Simulation summary

ScSi2Zn2 [C2/m, #12] by r2SCAN → second-order elastic constant C11 108 GPa, second-order elastic constant C12 67.6 GPa, second-order elastic constant C13 69.1 GPa, second-order elastic constant C22 191 GPa, second-order elastic constant C23 46.4 GPa, second-order elastic constant C33 173 GPa
Tl2MnGeCl6 [R-3] by r²SCAN+U+rVV10 → atomic volume 26 Å³ per atom
LiO6SbSc2 [R3, #146] by r2SCAN → mean atoms-in-molecules (AIM) basin volume for Li 3.4 Å³, mean atoms-in-molecules (AIM) basin volume for Sc 8.6 Å³, mean atoms-in-molecules (AIM) basin volume for Sb 9.0 Å³, mean atoms-in-molecules (AIM) basin volume for O 14.3 Å³
ScCu3Ga2 [P63/mmc] by r2SCAN → absorption cross section per particle volume (C_abs/V) for a small sphere immersed in water, 400 to 700 nm 16 μm²/μm³, absorption cross section per particle volume (C_abs/V) for a small sphere immersed in water, 700 to 1350 nm 4.4 μm²/μm³
tetragonal AsGe by r2SCAN → atomic volume 20 Å³ per atom
GeP4Y5 [I4/m, #87] by r2SCAN → distance between the nearest yttrium and phosphorus atoms 2.80 angstrom, distance between the nearest yttrium and germanium atoms 2.85 angstrom
As4La2MnPd3 [P-4m2, #115] by r2SCAN → maximum spin moment within an atomic sphere 3.90 Bohr magnetons
Y2Pd3Zn5 [C2/c] by r2SCAN → Y 4d orbital occupancy per atom 2.4, normalized first moment of the occupied Y 4d projected density of states about EF -2.23 eV, Pd 4d orbital occupancy per atom 9.5, normalized first moment of the occupied Pd 4d projected density of states about EF -3.35 eV, Zn 3d orbital occupancy per atom 10, normalized first moment of the occupied Zn 3d projected density of states about EF -7.34 eV
Mg(NH3)2Cl2 [Imma] by r²SCAN+rVV10 → mean atoms-in-molecules (AIM) basin volume for Mg 5.3 Å³, mean atoms-in-molecules (AIM) basin volume for N 16.2 Å³, mean atoms-in-molecules (AIM) basin volume for H 3.6 Å³, mean atoms-in-molecules (AIM) basin volume for Cl 30.8 Å³
KPaPtSe3 [Cmcm, #63] by r²SCAN + SOC → spin splitting ΔEVB 0.00 meV, spin-splitting coefficient αVB 0.00 eV Å, conduction-band spin splitting 0.00 meV, linear spin-splitting coefficient of the conduction band 0.00 eV Å
Sr3TiVO7 [I4mm] by r²SCAN+U → second-order elastic constant C11 276 GPa, second-order elastic constant C12 75.2 GPa, second-order elastic constant C13 91.5 GPa, second-order elastic constant C33 277 GPa, second-order elastic constant C44 71.5 GPa, second-order elastic constant C66 99.7 GPa
Sr4Pd4O11 [Pm] by r2SCAN → E_f -1.6 eV per atom
RbS2Sc [R-3m, #166] by r²SCAN shifted to the HSE06 gap → photon energy at which the direct absorption coefficient reaches 1 μm⁻¹ 3.68 eV, calculated E_onset − Eg 0.88 eV, photon energy at which the direct absorption coefficient reaches 10 μm⁻¹ 3.75 eV, optical absorption coefficient for vertical transitions at a wavelength of 589 nm 0.00 per μm, ideal solar cell efficiency for a 0.5 μm thick absorber with direct absorption only 0.4 %
Y4RhIn3 [P4/mmm] by r2SCAN → CIELAB lightness L* 76, colour parameter a* -1, CIELAB yellow-blue coordinate b* -2, C*ab 2
IrMoNi2 [I-4m2, #119] by r2SCAN → resistivity–mean free path product along the worst axis 8.88 ×10⁻¹⁶ Ω m²
AgBiCuF6 [C2/c, #15] by r²SCAN+U → maximum spin moment within an atomic sphere 0.79 Bohr magnetons
Y6GaAl5 [Cmmm] by r2SCAN → Ga-site Vzz 0.35 ×10²¹ V/m², EFG asymmetry (Ga) 0.15, magnitude of e²qQ/h at the Ga site 1.45 MHz, highest Ga NQR frequency 0.726 MHz
BaLaS6Sb2 [P2_1/c, #14] by r²SCAN + SOC → spin splitting ΔEVB 0.00 meV, spin-splitting coefficient αVB 0.00 eV Å, conduction-band spin splitting 0.00 meV, linear spin-splitting coefficient of the conduction band 0.00 eV Å
Cl2PS4Tl5 [Amm2, #38] by r²SCAN+rVV10 → energy above the hull (EAH) 44 meV/atom, cohesion energy 3.22 eV per atom, theoretical density 6.09 g/cc, ΔHf (incl. SOC) -0.637 eV per atom
La2Zn2In [Cmmm] by r2SCAN → second-order elastic constant C11 94.6 GPa, second-order elastic constant C12 38.9 GPa, second-order elastic constant C13 50.9 GPa, second-order elastic constant C22 66.6 GPa, second-order elastic constant C23 38.2 GPa, second-order elastic constant C33 62.2 GPa
Y5Ru2Rh [I4/mcm] by r2SCAN → absorption cross section per particle volume (C_abs/V) for a small sphere immersed in water, 400 to 700 nm 13 μm²/μm³, absorption cross section per particle volume (C_abs/V) for a small sphere immersed in water, 700 to 1350 nm 4.8 μm²/μm³
F6FeNa2 [I4/mmm, #139] by r²SCAN+U → splitting between the top valence band and the next same-spin band 1.62 eV, energy offset to the valence-band maximum of the other spin channel 1.43 eV
Al10Ba3O20Ti [C2/m, #12] by r2SCAN → energy above the hull (EAH) 9 meV/atom, cohesion energy 6.37 eV per atom, theoretical density 4.14 g/cc
F3FeRb [Cmmm, #65] by r²SCAN+U → calculated Eg^dir 3.36 eV